Computed values

BEEF-vdW gives neutral Cu on the Zr site (Cu_Zr) in ZrTiMoCu (No. 216) (32-atom cell) a near-Fermi-level density of states (DOS, window half-width ≈ 0.4 eV) of 0.830 states/eV per atom.

GGA-PBEsol predicts that neutral vanadium on the Al site in V3AlC2 (No. 194) (48-atom cell) has a near-Fermi-level density of states (DOS, window half-width ≈ 0.4 eV) of 0.547 states/eV per atom.

vdW-DF2 gives a neutral Au-on-Ag antisite in SrAu2AgZn2 (P-3m1) (36-atom cell) (remark: doubtful) a near-Fermi-level density of states (DOS, window half-width ≈ 0.4 eV) of 0.394 states/eV per atom.

r2SCAN+rVV10 predicts that Ti3Si (No. 63) (remark: doubtful: the cell's symmetry or starting geometry may have kept it from a lower structure) has a near-Fermi-level density of states (DOS, window half-width ≈ 0.4 eV) of 0.906 states/eV per atom.

v2-sregTM predicts that a substitutional Ba impurity at the Sr site (Ba_Sr) (3-fold site) in Sr5As3 (No. 193) (1 in 20) has a near-Fermi-level density of states (DOS, window half-width ≈ 0.4 eV) of 0.268 states/eV per atom.

HISS predicts that NiSi (nickel monosilicide) (No. 59) has a near-Fermi-level density of states (DOS, window half-width ≈ 0.4 eV) of 0.192 states/eV per atom.

r²SCAN predicts that a substitutional P impurity at the Sb site (P_Sb) in Ca6PdSb2 (No. 189) (1 in 6) has a near-Fermi-level density of states (DOS, window half-width ≈ 0.4 eV) of 0.539 states/eV per atom.

SOGGA11 predicts that La substituting for Ca in CaTaAs2 (R-3m) (1 in 7) has a near-Fermi-level density of states (DOS, window half-width ≈ 0.4 eV) of 0.445 states/eV per atom.

GGA-PBEsol gives Ti substituting for Nb in Nb4NiAs (P4/mcc) (1 in 16) a near-Fermi-level density of states (DOS, window half-width ≈ 0.4 eV) of 0.889 states/eV per atom.

r²SCAN predicts that a substitutional Sn impurity at the Ge site (Sn_Ge) (10-fold site) in LaGe5 (No. 71) (1 in 20) has a near-Fermi-level density of states (DOS, window half-width ≈ 0.4 eV) of 0.392 states/eV per atom.

GGA-PBEsol predicts that Se substituting for S in NbS (P-6m2) (3.7% Se) has a near-Fermi-level density of states (DOS, window half-width ≈ 0.4 eV) of 0.586 states/eV per atom.

rev-vdW-DF2 gives a substitutional Al impurity at the Sn site (Al_Sn) (next to 4 Ge) in ordered Sn0.5Ge0.5 (No. 166) (1 in 16) a near-Fermi-level density of states (DOS, window half-width ≈ 0.4 eV) of 0.146 states/eV per atom.

r²SCAN gives neutral Ca on the La site (Ca_La) (site 1 of 4) in CaLa9Y2 (No. 123) (24-atom cell) a near-Fermi-level density of states (DOS, window half-width ≈ 0.4 eV) of 1.429 states/eV per atom.

optB88-vdW predicts that a substitutional B impurity at the C site (B_C) (next to 5 Hf and 1 Zr) in ordered Hf1.5Zr0.5CN (No. 99) (1 in 8) (remark: doubtful: the k-mesh, or the interpolation on it, may be too coarse) has a near-Fermi-level density of states (DOS, window half-width ≈ 0.4 eV) of 0.184 states/eV per atom.

rMS-RPBEl gives the neutral Se vacancy (V_Se) in TaMoS3Se (No. 164) (36-atom cell) a near-Fermi-level density of states (DOS, window half-width ≈ 0.4 eV) of 0.288 states/eV per atom.

r²SCAN gives a neutral Ir interstitial (Ir_i) in SrNbIr2Al (No. 119) (25-atom cell) a near-Fermi-level density of states (DOS, window half-width ≈ 0.4 eV) of 0.623 states/eV per atom.

HISS predicts that a neutral Ge vacancy in LaZrGe (I4/mmm) (30-atom cell) has a near-Fermi-level density of states (DOS, window half-width ≈ 0.4 eV) of 1.054 states/eV per atom.

r2SCAN+rVV10 gives RuNiAl2 (No. 123) a near-Fermi-level density of states (DOS, window half-width ≈ 0.4 eV) of 0.246 states/eV per atom.

GGA-PBEsol predicts that Sr3ScIn12 (No. 123) has a near-Fermi-level density of states (DOS, window half-width ≈ 0.4 eV) of 0.513 states/eV per atom.

GGA-PBEsol gives BaMgAl3 (No. 119) a near-Fermi-level density of states (DOS, window half-width ≈ 0.4 eV) of 0.370 states/eV per atom.

GFN1-xTB (tight binding) predicts that a substitutional Nb impurity at the Ti site (Nb_Ti) in TiMoS4 (No. 187) (11.1% Nb) (remark: doubtful: it relaxed to a cell whose proportions differ from the given one's by over 8%) has a near-Fermi-level density of states (DOS, window half-width ≈ 0.4 eV) of 0.406 states/eV per atom.

SCAN+rVV10 gives a substitutional Si impurity at the P site (Si_P) in FrGaP (No. 71) (25% Si) a near-Fermi-level density of states (DOS, window half-width ≈ 0.4 eV) of 0.302 states/eV per atom.

HSE06 gives MnFeCo3Ni3 (No. 12) a near-Fermi-level density of states (DOS, window half-width ≈ 0.4 eV) of 0.231 states/eV per atom, a near-EF spin polarization of -13.65 % and a maximum local spin moment of 3.759 μ_B.

GGA-PBEsol gives Pb substituting for Sb in SrPdSb (P63/mmc) (1 in 8) a near-Fermi-level density of states (DOS, window half-width ≈ 0.4 eV) of 0.673 states/eV per atom.

GGA-PBEsol predicts that a substitutional Al impurity at the Ga site (Al_Ga) in Mg2Ir5GaB2 (No. 127) (1 in 4) (remark: doubtful) has a near-Fermi-level density of states (DOS, window half-width ≈ 0.4 eV) of 0.307 states/eV per atom.

MS-PBEl gives a substitutional Ge impurity at the In site (Ge_In) in L12 Ni3In (25% Ge) a near-Fermi-level density of states (DOS, window half-width ≈ 0.4 eV) of 0.666 states/eV per atom, a near-EF spin polarization of -41.12 %, a total magnetization of the cell of 3.241 μ_B and a maximum local spin moment of 0.307 μ_B.

BLYP gives TaMn4Zn (F-43m) a near-Fermi-level density of states (DOS, window half-width ≈ 0.4 eV) of 1.207 states/eV per atom and a near-EF spin polarization of 22.32 %.

LDA gives δ′-dititanium nitride a near-Fermi-level density of states (DOS, window half-width ≈ 0.4 eV) of 0.490 states/eV per atom.

MS-PBEl gives the neutral Zr vacancy (V_Zr) (next to 6 N) in Zr8In2C3N3 (No. 164) (48-atom cell) a near-Fermi-level density of states (DOS, window half-width ≈ 0.4 eV) of 0.303 states/eV per atom.

vdW-DF2 predicts that BaPt2CuGa4 (No. 166) has a near-Fermi-level density of states (DOS, window half-width ≈ 0.4 eV) of 0.425 states/eV per atom.

r2SCAN-L predicts that ordered Co6Hf0.5Ti0.5Si4 (No. 187) has a near-Fermi-level density of states (DOS, window half-width ≈ 0.4 eV) of 0.695 states/eV per atom.

r²SCAN gives Ca4Cu2S5O (No. 12) a near-Fermi-level density of states (DOS, window half-width ≈ 0.4 eV) of 0.098 states/eV per atom.